Simulation summary

Task: estimate the r2SCAN meta-GGA result for monoclinic Ga₃Co₆Fe [P2₁/m].
Answer: net magnetic moment μ 1.1 μ_B/atom

Q: What does r2SCAN+rVV10 give for orthorhombic Er₅As₄Se [Immm] (remark: 4f moments left out)?
A: The net magnetic moment μ is 0.0 μ_B/atom.

Task: estimate the B3LYP result for triclinic RuBi₈Lu₇O₃₂ [P1].
Answer: net magnetic moment μ 0.0 μ_B/atom

Q: What does r2SCAN+rVV10 give for Ni(C2H3N)2Br2·4H2O [P21/c] (remark: the magnetic order is undecided)?
A: The net magnetic moment μ is 0.1 μ_B/atom.

Task: estimate the r2SCAN meta-GGA result for cubic AlIn₃P₄ [P-43m].
Answer: net magnetic moment μ 0.0 μ_B/atom

Task: estimate the HSE06 hybrid DFT result for trigonal Zn₃CdO₄ [P3m1].
Answer: net magnetic moment μ 0.0 μ_B/atom

Q: What does r2SCAN0 give for Ca6HfO8 [Fm-3m]?
A: The net magnetic moment μ is 0.0 μ_B/atom.

Task: estimate the B3LYP result for tetragonal Al₈BeZn₁₅Cu₈S₃₂ [I-4].
Answer: net magnetic moment μ 0.0 μ_B/atom

Task: estimate the r2SCAN meta-GGA result for tetragonal Zn₂BaAs₂.
Answer: net magnetic moment μ 0.0 μ_B/atom

Q: What does r2SCAN meta-GGA give for Ba(AsF6)(BF4) [Pnma]?
A: The net magnetic moment μ is 0.0 μ_B/atom.

Q: What does HSE06+D3 give for rhombohedral Ge₂TeSe [R-3m]?
A: The net magnetic moment μ is 0.0 μ_B/atom.

Task: estimate the r2SCAN meta-GGA result for Cu24Al7Ge [Imm2].
Answer: net magnetic moment μ 0.0 μ_B/atom